DFT results

α-cristobalite SiO2(101) with 4.9 single silanols per nm², reaction Mg-O-H* + ZrCl4 → Mg-O-ZrCl3* + HCl (next cycle's ligand exchange; following O-H* + MgCp2 → O-Mg(C5H5)* + CpH and then O-Mg(C5H5)* + H2O → O-Mg(OH)* + CpH; the grafted Mg is bonded to two O and one OH of the surface), 1.63 nm² cell
functional: HSE06-D3(BJ)//r2SCAN+rVV10
remark: the reference surface relaxed to a lower form; the starting fragment isn't quite the equation's; the surface rearranged as it relaxed
theoretical band gap of the thin slab before the reaction step (surface states included): 6.61 eV
slab HOMO energy vs. vacuum before reaction: -7.90 eV
lowest unoccupied eigenvalue of the slab prior to the step (E_vac = 0): -1.29 eV
theoretical thin-slab band gap with surface states for the product surface after any gaseous product has desorbed: 5.57 eV
ε_HOMO of the product slab relative to the vacuum level after removal of any volatile product: -8.15 eV
energy of the slab's lowest unoccupied state relative to the vacuum level after reaction and removal of any gas-phase product: -2.58 eV

F-terminated Si(100)-(2×1) (one F per dimer atom), etch step (*Si)2(*SiF)SnF + F2(g) → (*Si)(*SiF)SnF2 + *SiF (F2 breaking the Sn-Si back bond; Sn in place of the reacting Si atom), A_cell = 1.18 nm²
functional: HSE06-D3(BJ)//r2SCAN+rVV10
remark: its k-points omit Γ, so the gap may be too wide
theoretical initial thin-slab band gap including surface states: 1.84 eV
slab HOMO energy vs. vacuum before the reaction step: -7.20 eV
vacuum-referenced lowest unoccupied eigenvalue of the slab prior to the step: -5.36 eV
theoretical E_LUMO − E_HOMO of the reacted thin slab (surface states counted, any gas product removed): 2.04 eV
position of the slab's highest occupied electronic level after the step and loss of any gaseous product (vacuum level set to zero): -7.52 eV
slab LUMO energy vs. vacuum after reaction, with any gas-phase product removed: -5.48 eV

amorphous Si2N2O with 1.7 NH2, 3.4 OH and 3.4 NH per nm², etch step (*NH)(*O)SiF2 + HF(g) + H2O(g) → (*NH)SiF3 + *OH + H2O(g) (HF breaking the Si-O back bond, with H2O as the proton's relay; once the site has reacted with 1 HF), at the Si that starts bonded to F at 1.58, F at 1.60, O at 1.62 and N at 1.68 Å, whose 1.62 Å bond breaks, 1.18 nm² cell
functional: HSE06-D3(BJ)//r2SCAN+rVV10
remark: one patch of a glass that a learned potential made; one site of one small amorphous model; the saddle covers only a later part of the step; the surface is metastable, as it has a lower form
theoretical thin-slab band gap including surface states at the transition state: 5.14 eV

Ge(100)-(2×1), with one F on each dimer atom, etch step (*Ge)GeF3 + H2O(g) → *GeH + GeF3(OH)(g) (H2O breaking the last Ge-Ge back bond; once the site has reacted with 2 F2), 1.28 nm² cell
functional: HSE06-D3(BJ)//r2SCAN+rVV10
remark: its k-points omit Γ, so the gap may be too wide; may include the relief of strain in an etched pit; other bonds change too
theoretical E_LUMO − E_HOMO of the reacted thin slab (surface states counted, any gas product removed): 1.85 eV
position of the slab's highest occupied electronic level after the step and loss of any gaseous product (vacuum level set to zero): -7.59 eV
slab LUMO energy vs. vacuum after reaction, with any gas-phase product removed: -5.75 eV

bare m-HfO2(-111), reaction N2H4 → NHNH2* + H* (dissociative adsorption), A_cell = 1.31 nm²
functional: HSE06-D3(BJ)//r2SCAN+rVV10
theoretical band gap of the thin slab before the reaction step (surface states included): 5.62 eV
slab HOMO energy vs. vacuum before reaction: -7.55 eV
lowest unoccupied eigenvalue of the slab prior to the step (E_vac = 0): -1.94 eV
theoretical band gap of the thin slab at the transition state (surface states included): 5.52 eV
theoretical band gap E_g of the thin slab with its surface states in the product-adsorbed configuration: 5.37 eV

bare (1-102) surface of α-Al2O3, etch step *AlF + HF(g) → *AlF-F + H (on 1 O), where F is shared with Al (HF splitting its H-F bond; once the site has reacted with 1 HF), A_cell = 1.22 nm²
functional: HSE06-D3(BJ)//r2SCAN+rVV10
theoretical initial thin-slab band gap including surface states: 5.71 eV
slab HOMO energy vs. vacuum before the reaction step: -7.60 eV
vacuum-referenced lowest unoccupied eigenvalue of the slab prior to the step: -1.88 eV
theoretical E_LUMO − E_HOMO of the reacted thin slab (surface states counted, any gas product removed): 5.66 eV
position of the slab's highest occupied electronic level after the step and loss of any gaseous product (vacuum level set to zero): -7.50 eV
slab LUMO energy vs. vacuum after reaction, with any gas-phase product removed: -1.84 eV

Si0.5Ge0.5(100)(2×1) with two H per dimer (one on each atom), etch step Cl2(g) → Cl (on a further Si) + Cl (on the site's neighbour Si), with the surface's Si-Si parted, and Si-H formed (the first reaction of Cl2 near the Si-Si back bond of (*GeH)(*Si)2SiH), near the site: one Si that starts bonded to Si at 2.35, Ge at 2.38, Ge at 2.40 and Ge at 2.41 Å, 1.22 nm² cell
functional: HSE06-D3(BJ)//r2SCAN+rVV10
remark: its electronic state is in doubt; its k-points omit Γ, so the gap may be too wide; one random arrangement of the alloy
theoretical thin-slab band gap including surface states at the transition state: 0.54 eV

β-Si3N4(0001) with 6.0 NH2 and 6.0 NH per nm², etch step (*N)2SiF2 + CHF3(g) → (*N)SiF3 + *N(CHF2) (CHF3 breaking the Si-N back bond; once the site has reacted with 1 HF; the site also has a dative bond to *NH2), 1.50 nm² cell
functional: HSE06-D3(BJ)//r2SCAN+rVV10
theoretical initial thin-slab band gap including surface states: 4.39 eV
slab HOMO energy vs. vacuum before the reaction step: -5.19 eV
vacuum-referenced lowest unoccupied eigenvalue of the slab prior to the step: -0.80 eV
theoretical thin-slab band gap including surface states at the transition state: 1.91 eV
theoretical energy gap E_g of the thin slab with its surface states after reaction, before product desorption: 4.65 eV

bare m-ZrO2(-111), reaction Zr(NMe2)4 → Zr(NMe2)3* + NMe2* (dissociative adsorption), A_cell = 1.33 nm²
functional: r2SCAN+rVV10
theoretical band gap of the thin slab before the reaction step (surface states included): 4.16 eV

hydroxylated hexagonal La2O3(0001), with 10.0 OH per nm², etch step HBr(g) → Br (on 2 La) + H (on 1 OH) (HBr splitting its H-Br bond, starting over La and O), A_cell = 1.20 nm²
functional: HSE06-D3(BJ)//r2SCAN+rVV10
remark: the surface has many forms, and lower ones may exist; the surface is metastable, as it has a lower form
theoretical initial thin-slab band gap including surface states: 4.35 eV
slab HOMO energy vs. vacuum before the reaction step: -5.24 eV
vacuum-referenced lowest unoccupied eigenvalue of the slab prior to the step: -0.89 eV
theoretical energy gap E_g of the thin slab with its surface states after reaction, before product desorption: 5.07 eV

bare InAs(110), etch step HF(g) → F (on 1 In) + H (on 1 As) (HF splitting its H-F bond, starting over In and As), 1.57 nm² cell
functional: HSE06-D3(BJ)//r2SCAN+rVV10
remark: its k-points omit Γ, so the gap may be too wide
theoretical initial thin-slab band gap including surface states: 1.99 eV
slab HOMO energy vs. vacuum before the reaction step: -5.53 eV
vacuum-referenced lowest unoccupied eigenvalue of the slab prior to the step: -3.55 eV
theoretical thin-slab band gap including surface states at the transition state: 1.98 eV
theoretical energy gap E_g of the thin slab with its surface states after reaction, before product desorption: 1.99 eV

4H-SiC(0001) with a monolayer of H (one on each outermost Si atom), etch step (*C)3SiH + H2O2(g) → (*C)2SiH(OH) + *C(OH) (H2O2 breaking the Si-C back bond), A_cell = 0.98 nm²
functional: r2SCAN+rVV10
remark: on the hexagonally stacked one of this polytype's two terraces
theoretical initial thin-slab band gap including surface states: 2.84 eV

clean GaSb(110) surface, etch step *SbH2 + *SbH → *Sb + SbH3(g) (SbH3 forming from SbH2 and a neighbouring SbH; once the site has reacted with 3 HBr), A_cell = 1.58 nm²
functional: HSE06-D3(BJ)//r2SCAN+rVV10
remark: its k-points omit Γ, so the gap may be too wide; the path doesn't form the gaseous product
theoretical thin-slab band gap including surface states at the transition state: 0.71 eV

clean Si(001)-2×1, strained by +1.5% in its plane, neutral P atom on Si's site, A_cell = 2.44 nm²
functional: HSE06-D3(BJ)//r2SCAN+rVV10
remark: its electronic state is in doubt; its k-points omit Γ, so the gap may be too wide; the reference's carrier lies at the surface, so it depends on that one's depth
theoretical slab band gap including surface states, with P in the sixth atomic layer: 0.15 eV
highest occupied level of the slab (with P in the sixth atomic layer, relative to vacuum): -4.89 eV
lowest unoccupied level of the slab (with P in the sixth atomic layer, relative to vacuum): -4.74 eV
theoretical gap of the thin slab with its surface states (with P in the ninth atomic layer): 0.14 eV
highest occupied level of the slab (with P in the ninth atomic layer, relative to vacuum): -4.88 eV
lowest unoccupied level of the slab (with P in the ninth atomic layer, relative to vacuum): -4.74 eV

bare a-InGaZnO4, etch step (*Br)(*O)2ZnBr → the surface without it + ZnBr2(g) (ZnBr2 leaving; once the site has reacted with 2 HBr), at the Zn that starts bonded to O at 1.92, O at 2.03, Br at 2.33 and Br at 2.63 Å, whose 1.92 Å bond breaks, whose 2.03 Å bond breaks, 1.16 nm² cell
functional: HSE06-D3(BJ)//r2SCAN+rVV10
remark: one patch of a glass that a learned potential made; other bonds change too
theoretical E_LUMO − E_HOMO of the reacted thin slab (surface states counted, any gas product removed): 2.77 eV
position of the slab's highest occupied electronic level after the step and loss of any gaseous product (vacuum level set to zero): -7.69 eV
slab LUMO energy vs. vacuum after reaction, with any gas-phase product removed: -4.92 eV